| Crystal | Case | Theory | Remark | Shortest F-Y bond length between adsorbate and surface [Å] | Shortest C-Y bond length between adsorbate and surface [Å] | Shortest C-O bond length between adsorbate and surface [Å] | Largest change in C-F bond length on adsorption [Å] |
|---|---|---|---|---|---|---|---|
| CF2 adsorbed on bare bixbyite-structured Y2O3(111) | undissociated, 0.52 molecules/nm² | r2SCAN+rVV10 | at best metastable, as a reacted form is lower in r2SCAN+rVV10 | 2.38 | 2.38 | 1.35 | 0.184 |